Q: What does vdW-DF3-opt2 give for cubic Zr₄BN₃ (space group Pm3̄m)?
A: The electronic density of states near the Fermi level (within about 0.4 eV) is 0.303 states/eV per atom.

Task: estimate the PBEsol result for In substituting for Zn (site 2 of 2) in BeZn4S5 (space group I-4m2) (1 in 20).
Answer: energy of substitution 2.15 eV

Q: What does r2SCAN+rVV10 give for a neutral H interstitial defect (Hᵢ) in monoclinic ordered GeSb₂S₀.₅Te₃.₅ (space group Cm) (42-atom supercell, referenced to the pure elements) (remark: doubtful: it includes the strain energy of another functional's geometry)?
A: The defect formation energy is 0.35 eV.

Q: What does r2SCAN give for triclinic intermetallic Ti₄Ir₂Ru (space group P1̄)?
A: The ρ is 10.88 g/cc, the mean nearest-neighbour distance is 2.657 Å, the a-axis length is 5.350 Å, the cell parameter along the b axis is 6.909 Å, the unit-cell edge length c is 6.912 Å and the mean nearest-neighbour (NN) distance of iridium for a coordination number of 8 is 2.683 Å.

Task: estimate the r2SCAN result for Tl incorporated on the Hg sublattice (Tl_Hg) in orthorhombic AgHg₂BS₄ (space group Pmn2₁) (substitution level 1/8).
Answer: a-axis length 7.791 Å, cell parameter along the b axis 6.668 Å, unit-cell edge length c 6.504 Å, average of the 4 shortest interatomic distances from the doping site 2.738 Å and lattice volume change on a per-atom basis 1.425 %

Task: estimate the LDA result for LaScH2I4 (space group C2/m) (remark: doubtful: it includes the strain energy of another functional's geometry).
Answer: ΔE_f -1.52 eV atom⁻¹

Task: estimate the HSEsol result for AlGa3P2As2 (space group P-1).
Answer: theoretical energy band gap 1.03 eV

Task: estimate the r2SCAN result for Hg substituting for Cu in Cu2B2S3Se (space group C2) (1 in 8).
Answer: theoretical widest gap in the density of states around E_F 1.179 eV and theoretical ε(lowest unoccupied) − ε(highest occupied) 0.000 eV

Task: estimate the HSE06 result for tetragonal sodium strontium cobalt oxide Na₂SrCoO₄ (space group I4̄).
Answer: cell volume per atom 13.5 Å³/atom

Q: What does PBEsol give for a neutral Sn vacancy in CaZnSn (space group F-43m) (24-atom cell, from the pure elements)?
A: The defect formation energy is 2.79 eV.

Task: estimate the v2-sregTM result for a sheet of ZrMoTe4 (space group Cm) (1 layer) (remark: doubtful: the average over energy may be far from the value at the Fermi level itself, and can even change the other way).
Answer: electronic density of states near the Fermi level (within about 0.2 eV) 0.727 states/eV per atom

Q: What does PBEsol give for a (010) slab of orthorhombic intermetallic Ag₂Cu₇Al₃ (space group Imm2) (16.6 Å slab)?
A: The surface energy γ is 1.88 J/m².

Q: What does PBEsol give for a neutral V vacancy in CrV2WN4 (space group P-6m2) (32-atom cell)?
A: The electronic density of states near the Fermi level (within about 0.4 eV) is 0.471 states/eV per atom, the DOS spin polarization near E_F is 2.13 %, the net magnetic moment of the simulation cell (spin only) is 1.201 μ_B and the largest local magnetic moment (spin contribution) is 0.537 μ_B.

Task: estimate the HSE06 result for a neutral Se self-interstitial (Seᵢ) in monoclinic ordered W₀.₂₅Mo₀.₇₅Se₁.₂₅Te₀.₇₅ (space group Pm) (24-atom supercell, referenced to the pure elements) (remark: doubtful: it includes the strain energy of another functional's geometry).
Answer: defect formation energy 2.52 eV

Task: estimate the r2SCAN result for a neutral C vacancy (site 2 of 2) in Ge2C (space group P21) (24-atom cell).
Answer: electronic density of states near the Fermi level (within about 0.4 eV) 0.174 states/eV per atom

Task: estimate the PBEsol result for tetragonal intermetallic V₂Fe₃Al (space group P4/mmm).
Answer: electronic density of states near the Fermi level (within about 0.2 eV) 0.837 states/eV per atom, DOS spin polarization near E_F 51.46 %, G_VRH 113.2 GPa, isotropic Young's modulus in the Voigt–Reuss–Hill (VRH) scheme 291.6 GPa, elastic stiffness c11 374.9 GPa and elastic stiffness c12 162.8 GPa